{"compound": "BaSrPBr", "space_group": "R3m", "system": "(11-20) surface, 4.5 Å film", "method": "MS0", "remark": "doubtful: it includes the strain energy of another functional's geometry", "surface formation energy [J/m^2]": 0.53}
{"compound": "wurtzite InP", "space_group": "P63mc", "system": "Na_In, on 1 of 18 sublattice sites", "method": "GGA-PBEsol", "remark": "doubtful: the moment doesn't fit the electron count, so bands are partly filled on this k-mesh", "total spin magnetic moment of the cell [μ_B]": 0.750, "maximum atom-resolved spin moment [μ_B]": 0.123}
{"compound": "Ti2Rh3Cu", "space_group": "P-3m1", "system": "(10-10) surface, 11.1 Å film", "method": "rev-vdW-DF2", "remark": "doubtful: it includes the strain energy of another functional's geometry", "surface formation energy [J/m^2]": 2.53}
{"compound": "Fe2CrMgB4", "space_group": "Pmmm", "system": "N_B (3-fold site), on 1 of 16 sublattice sites", "method": "HSE", "DOS within ~0.4 eV of E_F [states/eV per atom]": 0.175, "spin polarization around the Fermi energy [%]": -17.17, "total spin magnetic moment of the cell [μ_B]": 27.04, "maximum atom-resolved spin moment [μ_B]": 2.596}
{"compound": "InPdPtLa(11-20)", "space_group": "R3m", "system": "4.6-Å-thick slab", "method": "r²SCAN", "remark": "doubtful", "DOS within ~0.2 eV of E_F [states/eV per atom]": 0.399}
{"compound": "RuSeTe", "space_group": "P21/c", "system": "(001) surface, 12.3 Å film", "method": "GGA-PBEsol", "remark": "doubtful: this method may have relaxed the cell to another structure than the given one", "ionization energy [eV]": 4.53}
{"compound": "Ta2Mo3CrC6", "space_group": "P3m1", "system": "neutral C interstitial, 48-atom cell", "method": "optB88-vdW", "DOS within ~0.4 eV of E_F [states/eV per atom]": 0.357}
{"compound": "ZnPbF6", "space_group": "R-3", "system": "(10-10) surface, 7.6 Å film", "method": "LDA", "ionization energy [eV]": 8.60}